DFT results

Crystal; Space group; Functional; Remark; Formation enthalpy [eV per atom]; experiment
hexagonal perovskite Ba5Ta4O15; -; PBEsol; -; -3.12; -
Ca4AgAuCu8As6; I-42m, tetragonal; SevenNet-0 (machine-learned potential); -; -0.47; -
WTiO4; P2_12_12, orthorhombic; PBEsol; -; -2.47; -
Au3In4Sn2; I-4m2, tetragonal; PBEsol+D3(BJ); doubtful: it includes the strain energy of another functional's geometry; -0.20; -
Ag2CdSiSeTe3; Cm; r²SCAN+D3(BJ); doubtful: it includes the strain energy of another functional's geometry; -0.23; -
Hg4Zn2Se3Te2S; Cm, monoclinic; PBEsol; -; -0.28; -
Sc2Te3 (scandium(III) telluride); C2/m, monoclinic; PBEsol; -; -1.23; -
ScHfNi; Pnma; mBEEF; doubtful: it includes the strain energy of another functional's geometry; -0.41; -
Nb4W2SiGe3; Amm2, orthorhombic; PBEsol; -; -0.35; -
Cs2SnCl3Br; I4mm, tetragonal; PBEsol+D3; doubtful: it includes the strain energy of another functional's geometry; -1.91; -
AuPS2; Pm; LDA; -; -0.15; -
oP10-iron tetraboride; -; HSE06; -; 0.03; -
RhAgAuZn3; I4/mmm, tetragonal; PBEsol; -; -0.26; -
GeO2 (germania); C2/m, monoclinic; PBEsol; -; -1.73; GeO2 (phase not stated): formation enthalpy = -580 kJ/mol (298 K)
TiTa2Ru5Al2; P4/mmm, tetragonal; MACE-MPA-0 (machine-learned potential); -; -0.63; -
Pd9Sn2Pb; P-3m1, trigonal; SCAN+rVV10; -; -0.43; -
Bi2Sb2Se3Te3; P2/m, monoclinic; r²SCAN+D3(BJ); -; -0.25; -
Zr6GaBi2; P-62m, hexagonal; PBEsol; -; -0.50; -
Sr2TiMnSe6; P-3m1, trigonal; HSE06; doubtful: it includes the strain energy of another functional's geometry; -1.28; -
TiIrO4; I4_1md, tetragonal; SevenNet-0 (machine-learned potential); -; -1.88; -
BaSrPdAl; R3m; PET-OMat-S (machine-learned potential); -; -0.46; -
Ti3Ru; P4/mmm; PET-OMAD-S (machine-learned potential); -; -0.36; -
Y4LuP5; I4/m, tetragonal; r²SCAN; -; -1.87; -
HfNb5Pd4Al6; Amm2, orthorhombic; HSE06; -; -0.39; -
Cu2InSn; Pmmn, orthorhombic; HSE06; doubtful: it includes the strain energy of another functional's geometry; -0.01; -
Hf4NbVGe4; P4/m, tetragonal; LDA; doubtful: it includes the strain energy of another functional's geometry; -0.69; -
ZrNbW2N4; P-6m2, hexagonal; rMS-RPBEl; doubtful: it includes the strain energy of another functional's geometry; -0.49; -
FeRh5Pt4; P4/mmm; PBEsol; not the ground state; -0.03; -
C7NH3Se; P1, triclinic; r²SCAN+D3(BJ); -; 0.07; -
Cu8SiGe; P4/m, tetragonal; r²SCAN+SOC; -; -0.02; -
MgAuIn; F-43m; MACE-MPA-0 (machine-learned potential); -; -0.40; -
Ti3Se; Pm-3n, cubic; MS2; doubtful: it includes the strain energy of another functional's geometry; -0.38; -